CCSD(T)//ωB97X-D3(BJ) predicts that gaseous As(CF3) (name: (trifluoromethyl)arsenic) (remark: not checked against measurements) has an ionisation energy (vertical) of 10.03 eV, an adiabatic ionization energy (AIE) including structural rearrangement of the cation of 8.72 eV, an electron affinity (vertical) of 1.62 eV, an EA (adiabatic) of 1.74 eV and a vertical detachment energy of the anion of 1.85 eV. rev-vdW-DF2 predicts that a stack of α-In2Se3-type Ga2Se3 (fourfold side down), α-In2Se3-type Ga2Se3 (fourfold side down) and α-In2Se3-type Ga2Se3 (fourfold side up) (bottom to top) in AbBcA BaAcB AcBbA stacking (stacking sequence read from the bottom up, capital letters denote anions) (remark: not checked against measurements; rough, as the gap is nearly or fully closed) has an interlayer binding energy Eb per interface of 17.50 meV/Å^2, a potential step (top vacuum minus bottom vacuum) of -810.6 mV and a P_2D (out of plane, positive upward) of -7.177 pC/m. scalar-relativistic r2SCAN predicts that a free pair of neutral copper and zirconium atoms (lowest electronic state found, unrestricted calculation) has a 2M_S at R = 0.6 Å of 5, a 2M_S at R = 0.7 Å of 3, a 2M_S at R = 0.8 Å of 3, a 2M_S at R = 0.9 Å of 3, a 2M_S at R = 1 Å of 3 and a 2M_S at R = 1.1 Å of 3. r2SCAN+rVV10//rev-vdW-DF2 gives the loss of one H atom from adsorbed BH3 to the Mo(110) surface, leaving BH2* and H*, at a boron precoverage of 23.2 atoms per nm² (cell cross-section 1.12 nm^2) (remark: the same calculation in rev-vdW-DF2 missed its lab check on clean surfaces' barriers; an adsorbed state may be short-lived) a reverse activation barrier from the separately adsorbed products of 0.49 eV. optB88-vdW//rev-vdW-DF2 predicts that CH4/Ni(111) (remark: the same calculation in rev-vdW-DF2 missed its lab check on binding energies) has a harmonic-oscillator adsorption free energy at 10 Pa, 200 °C of 0.63 eV, a harmonic-oscillator adsorption free energy at 10 Pa, 300 °C of 0.78 eV and a harmonic-oscillator adsorption free energy at 10 Pa, 400 °C of 0.93 eV. HSE06 gives a hole-induced peroxide defect (self-trapped holes, net charge +2) in underdense amorphous InGaZnO4 (5.53 g/cm³) (in the few-Å vicinity of a VBM O atom, initially threefold coordinated (Ga 1.84 Å, Zn 1.87 Å, Zn 1.91 Å), electron chemical potential at the CBM, w.r.t. the pristine film) (remark: a learned potential made the glass; not checked against measurements, and a related check on crystals missed; one site in one model) an energy required to form the defect in charge state +2 of 3.43 eV. CCSD(T)//PBE0-D3(BJ) predicts that the gas-phase reaction SnMe3(NEt2) → SnMe3(NHEt) + C2H4 (remark: not checked against measurements) has a single-step barrier height in enthalpy at 298 K of 250.2 kJ/mol. HSE06 on r2SCAN geometries gives an O atom (bonded to 3 In and 1 Ga; 3.95 Å from the defect) at interstitial H (charge -1; as a hydroxyl; nearest metals Ga at 2.4 Å, Ga at 2.6 Å, Zn at 2.6 Å, In at 2.7 Å and In at 2.8 Å) in amorphous In-Ga-Zn oxide (In:Ga:Zn = 5:1:3) (remark: such values missed their lab check; a learned potential made the glass; it may ionize in a larger cell; metals trap two of the electrons, and in HSE06 such forms are almost never as stable as charge +1; includes a lasting rearrangement of the glass) a ¹⁷O quadrupole coupling C_Q (eQV_zz/h) of 2.31 MHz. LAK + Boltzmann transport with a constant mean free path gives C14 Laves phase KAg2 (r2SCAN-optimized geometry) (remark: the same calculation in r2SCAN missed its lab check) a 295 K Hall concentration (unsigned, from the mean Hall coefficient) of 2.96 ×10²² cm⁻³ and a μH/λ at 295 K (mean free path λ in nm) of 1.04 cm² V⁻¹ s⁻¹. optB86b-vdW predicts that a van der Waals stack of two oppositely oriented PtS2 monolayers in the AbC AcB arrangement (biaxially strained by -2%, stacking written from the bottom layer up, anion sites capitalized) (remark: not checked against measurements) has a VBM relative to the vacuum level above of -5.953 eV and a CBM energy referenced to the top-surface vacuum level of -4.800 eV. HSE06 gives zinc- and silicon-codoped wurtzite Al0.75Sc0.25N, with 8.33% and 8.33% of cation sites occupied, respectively (σ = 0, single SQS configuration, Al28Sc12Si4Zn4N48) (remark: the same calculation in r2SCAN+rVV10 missed its lab check) a kt^2 of 13.9 %. PBE0-D3(BJ)//ωB97X-D3(BJ) gives the gas-phase dissociative electron attachment e⁻ + PH2(SiMe3) → PH2 + SiMe3⁻ (remark: not checked against measurements) a thermochemical reaction threshold ΔE(0 K) of 2.42 eV.